Computed values

formula; symmetry; system; theory; result; experiment
RhTa (001); P4/nmm, #129; d_slab = 17.9 Å; hybrid DFT (HSE06); theoretical band gap 0.0 eV; bulk RhTa (phase not stated): band gap 0 eV (a metal, no gap)
RbCdInIBr5; P1; -; DFT-PBEsol; mean electron effective mass 0.51 m_e; -
FeIrLaSi2; I-4m2, #119; -; PBEsol+DMFT; theoretical band gap 0.0 eV; -
Ni5P2Sr (100); Immm, #71; d_slab = 9.1 Å; DFT-PBEsol; surface energy 1.4 J/m2; -
Mg3V2O8; Cmce; In substituting for Mg (site 2 of 2), 1 in 6; DFT-PBEsol; "net spin moment of the cell 1 μB; largest spin moment on one atom 0.239 μB"; -
V4AlB5; Amm2; -; PET-MAD-S 1.6 (machine-learned potential); elastic Debye temperature 875.0 K; -
FeNb5 (100); Cmmm, #65; d_slab = 4.5 Å; MS-B86bl; net magnetic moment 0.0 μB/atom; -
Pt2Se6Sn; P-31m, #162; freestanding sheet, layer count 1; mBEEF; ionization energy 6.2 eV; -